melt-quenched amorphous InGaZnO4 (quench rate 3 K/ps), O atom (neighbours Ga at 1.80 Å (which has 4 O), Zn at 1.94 Å (4 O), Zn at 1.99 Å (5 O); 3.3 Å from the defect) at an O vacancy (charge 0; the missing O was bonded to 2 In, 1 Ga and 1 Zn; nearest metals Ga at 1.5 Å, Zn at 1.8 Å, In at 2.0 Å, In at 2.5 Å and Zn at 3.3 Å) by DFT (r2SCAN) (remark: not checked against measurements; a learned potential made the glass; with the core hole its sign may differ) => initial-state O 1s binding-energy shift (relative to its element's mean in the defect-free film) -0.33 eV, initial-state O 1s binding-energy shift (relative to the same atom without the defect) -0.31 eV